{"compound": "Ta2VC3", "space_group": "I4/mmm, no. 139", "system": "-0.75% (001) biaxial strain", "method": "r2SCAN", "unit-cell edge length a [Å]": 3.075, "lattice parameter c [Å]": 13.27, "ρ [g/cm3]": 11.88, "mean nearest-neighbour (NN) spacing [Å]": 2.144, "distance from carbon to the closest atom in its first coordination shell [Å]": 2.113, "maximum distance from C to its first-shell neighbors [Å]": 2.328}
{"compound": "SnSi3C4", "space_group": "P-43m", "method": "PBEsol", "unit-cell edge length a [Å]": 4.523, "ρ [g/cm3]": 4.505, "mean nearest-neighbour (NN) spacing [Å]": 1.939, "distance from tin to the closest atom in its first coordination shell [Å]": 2.104, "maximum distance from Sn to its first-shell neighbors [Å]": 2.104}
{"compound": "Ca2Si3C", "space_group": "R32, no. 155", "system": "uniaxial [1-100] strain of +1.2%", "method": "PBE", "unit-cell edge length a [Å]": 8.421, "lattice parameter c [Å]": 10.66, "ρ [g/cm3]": 2.711, "mean nearest-neighbour (NN) spacing [Å]": 2.307, "distance from silicon to the closest atom in its first coordination shell [Å]": 1.969, "maximum distance from Si to its first-shell neighbors [Å]": 1.973}
{"compound": "Mg2SnGeO6", "space_group": "R3, no. 146", "system": "-0.5% (0001) biaxial strain", "method": "PBE", "unit-cell edge length a [Å]": 5.154, "lattice parameter c [Å]": 14.06, "ρ [g/cm3]": 5.173, "mean nearest-neighbour (NN) spacing [Å]": 1.973, "distance from magnesium to the closest atom in its first coordination shell [Å]": 2.030, "maximum distance from Mg to its first-shell neighbors [Å]": 2.234}
{"compound": "PbSnSSe", "space_group": "Amm2, no. 38", "method": "r²SCAN+rVV10", "unit-cell edge length a [Å]": 4.250, "cell parameter along the b axis [Å]": 4.201, "lattice parameter c [Å]": 11.78, "ρ [g/cm3]": 6.901, "mean nearest-neighbour (NN) spacing [Å]": 2.698, "distance from selenium to the closest atom in its first coordination shell [Å]": 2.652}
{"compound": "Cs3BrI2", "space_group": "P4/mmm", "method": "PBEsol", "unit-cell edge length a [Å]": 4.422, "lattice parameter c [Å]": 13.30, "ρ [g/cm3]": 4.677, "mean nearest-neighbour (NN) spacing [Å]": 3.811, "distance from bromine to the closest atom in its first coordination shell [Å]": 3.750, "maximum distance from Br to its first-shell neighbors [Å]": 3.750}
{"compound": "Hf2Pb3C3Sn2", "space_group": "R3m, no. 160", "system": "P = 4 GPa", "method": "LDA", "unit-cell edge length a [Å]": 3.402, "lattice parameter c [Å]": 58.53, "ρ [g/cm3]": 10.63, "mean nearest-neighbour (NN) spacing [Å]": 2.351, "distance from lead to the closest atom in its first coordination shell [Å]": 2.168, "maximum distance from Pb to its first-shell neighbors [Å]": 2.225}
{"compound": "MoWO5", "space_group": "I4mm, no. 107", "system": "P = 10 GPa", "method": "PBE", "unit-cell edge length a [Å]": 5.245, "lattice parameter c [Å]": 8.458, "ρ [g/cm3]": 5.135, "mean nearest-neighbour (NN) spacing [Å]": 1.848, "distance from oxygen to the closest atom in its first coordination shell [Å]": 1.804, "maximum distance from O to its first-shell neighbors [Å]": 1.882}
{"compound": "Ta2O5", "space_group": "Pmm2, no. 25", "system": "uniaxial [010] strain of +1.6%", "method": "PBE", "unit-cell edge length a [Å]": 3.873, "cell parameter along the b axis [Å]": 7.535, "lattice parameter c [Å]": 6.189, "ρ [g/cm3]": 8.125, "mean nearest-neighbour (NN) spacing [Å]": 1.949, "distance from oxygen to the closest atom in its first coordination shell [Å]": 1.927, "experimental value": "unstrained Ta2O5 (α, orthorhombic (low)): density = 8.3 g/cm³"}
{"compound": "GaB7N8", "space_group": "Imm2, no. 44", "system": "P = 0.5 GPa", "method": "r²SCAN+D3(BJ)", "unit-cell edge length a [Å]": 2.576, "cell parameter along the b axis [Å]": 26.24, "lattice parameter c [Å]": 4.544, "ρ [g/cm3]": 2.784, "mean nearest-neighbour (NN) spacing [Å]": 1.476, "distance from gallium to the closest atom in its first coordination shell [Å]": 1.644}
{"compound": "MgV2O4", "space_group": "Imma, no. 74", "method": "PBE", "unit-cell edge length a [Å]": 5.875, "cell parameter along the b axis [Å]": 6.000, "lattice parameter c [Å]": 8.523, "ρ [g/cm3]": 4.204, "mean nearest-neighbour (NN) spacing [Å]": 1.941, "distance from vanadium to the closest atom in its first coordination shell [Å]": 1.882, "experimental value": "MgV2O4 (spinel, Fd-3m): density = 4.246 g/cm³ (X-ray density)"}
{"compound": "PbCaHf2O6", "space_group": "P4/mmm", "system": "at 3 GPa", "method": "PBEsol", "unit-cell edge length a [Å]": 5.746, "lattice parameter c [Å]": 4.062, "ρ [g/cm3]": 8.671, "mean nearest-neighbour (NN) spacing [Å]": 2.197, "distance from calcium to the closest atom in its first coordination shell [Å]": 2.841, "maximum distance from Ca to its first-shell neighbors [Å]": 2.873}